Computed values

| formula | symmetry | case | theory | result |
|---|---|---|---|---|
| rhombohedral Sn2Ag2Mg2Sr (10-10) | R-3m, No. 166 | t_film = 4.1 Å | r2SCAN+D3(BJ) | computed bandgap 0.00 eV |
| tetragonal Al5Rh2Hf (100) | I4/mmm, No. 139 | t_film = 6.1 Å | HSE06 | vacuum work function 4.54 eV |
| tetragonal TlLi2I3 | P-4m2, No. 115 | mercury on the thallium site (HgTl), substitution level 1/4 | PBEsol | substitutional energy 1.55 eV |
| MgScNi4 | F-43m | neutral Mg-on-Ni antisite, 24-atom cell | revTPSS | D(E) averaged from about 0.4 eV below to about 0.4 eV above E_F 0.745 states/eV per atom |